DFT results

Calculations on CoNiAg14 (space group #65) with PET-OMat-S (machine-learned potential) yield a formation energy from the elements of 0.13 eV/atom. With r²SCAN, we obtain for the (101) surface of Ir2AuSi2 (space group I4/mmm) (3.5 Å film) (remark: doubtful) an average DOS within approximately ±0.2 eV of the Fermi level of 0.301 states/eV per atom. Calculations on the V2WB6(10-10) surface (space group #191) (thickness t = 13.6 Å) with r²SCAN yield an average nearest-neighbor distance ⟨dNN⟩ of 1.908 Å, a separation of the film's two opposite outermost atomic planes of 12.17 Å and a minimum distance between any two atoms of 1.704 Å. With optB88-vdW, we obtain for K3RbLi4Te4 (space group #107) a CBM effective mass of 0.22 m₀. Calculations on Ba2CdAsBi (space group Cmc21) with r²SCAN yield a cell parameter a of 4.795 Å, a cell parameter along the b axis of 17.77 Å and a c of 8.547 Å. Calculations on MgLaPd2Ge2 (space group P-3m1) with PBEsol yield an elastic constant C33 of 138.9 GPa, an elastic constant C44 of 45.16 GPa, a Poisson's ratio (Voigt–Reuss–Hill average) of 0.316, a longitudinal wave velocity of the polycrystalline aggregate of 4.570 km/s, a transverse sound velocity vt of the polycrystalline aggregate of 2.370 km/s and a θD from elastic constants of 296.3 K. Calculations on TlCu2InCl6 (space group #148) with B3PW91 yield a computed largest spacing between adjacent energy levels near the Fermi level of 3.071 eV and a computed occupied-unoccupied gap of 3.071 eV. Calculations on TiNb2WAl12 (space group #35) with LDA yield an average DOS within approximately ±0.4 eV of the Fermi level of 0.222 states/eV per atom. Calculations on MgMnAu2 (space group #123) with MACE-MPA-0 (machine-learned potential) yield a formation energy from the elements of -0.33 eV/atom. Calculations on Ge-site Re (Re_Ge) in stannite Cu2HgGeS4 (space group #121) (1/4 substitution) with r²SCAN yield a total spin magnetic moment of the cell of 1.074 μ_B and a maximum atom-resolved spin moment of 0.520 μ_B. With WC, we obtain for Co3Pd3HfGe4 (space group #6) (remark: doubtful: it includes the strain energy of another functional's geometry) a ΔE_mix vs. P-6m2 Co6HfGe4 and P-6m2 Pd6HfGe4 of 50.03 meV/atom. With rMS-RPBEl, we obtain for a neutral W-on-Pt antisite defect (W_Pt) (site 2 of 5) in WRhPt14 (space group #123) (calculated in a cell of 32 atoms) an average DOS within approximately ±0.4 eV of the Fermi level of 1.124 states/eV per atom.